Simulation summary

hexagonal La<sub>2</sub>O<sub>3</sub>, copper at the lanthanum position (Cu<sub>La</sub>), charge +1, spin 1/2, about C1 symmetry, nucleus: O with 4 La at 2.37 to 2.45 Å, 2.92 Å from the atom with the most spin by r²SCAN on HSE06 geometries (remark: a lower, rearranged state exists; in a test radical the isotropic part was over 25% off the all-electron value) => ¹⁷O Fermi contact term -5.86 MHz, electron–nuclear dipolar coupling constant T for ¹⁷O (A∥ = A<sub>iso</sub> + 2T) -7.20 MHz
Au/Rh(111) (single adatom, 3% biaxial tensile strain) by transition-state theory on PBEsol (remark: not checked against measurements) => Γ<sub>hop</sub> per path in the easiest direction at 25 °C 3.9e+09 s⁻¹, Γ<sub>hop</sub> per path in the easiest direction at 100 °C 1.2e+10 s⁻¹, Γ<sub>hop</sub> per path in the easiest direction at 250 °C 4.5e+10 s⁻¹
gas-phase reaction Ir(CH<sub>3</sub>O)F<sub>5</sub> + CH<sub>3</sub>OH → Ir(CH<sub>3</sub>O)<sub>2</sub>F<sub>4</sub> + HF by ωB97X-D3(BJ) => transition-state entropy at 298 K and 1 bar (relative to the separated reactants, quartet path, step 2 of 2) -142.5 J/(mol K), zero-point contribution to the transition-state enthalpy (relative to the separated reactants, quartet path, step 2 of 2) -8.3 kJ/mol
amorphous In-Zn oxide (In:Zn = 1:5), O atom (bonded to 4 Zn; 2.70 Å from the defect) at interstitial H (charge -1; as H on metal; nearest metals Zn at 1.7 Å, Zn at 1.7 Å, Zn at 1.9 Å, Zn at 3.1 Å and Zn at 3.2 Å) by LAK on r²SCAN geometries (remark: such values missed their lab check; a learned potential made the glass; usually not the lowest form at this charge; the sign means little, as η is near 1) => NQCC C_Q for ¹⁷O 2.35 MHz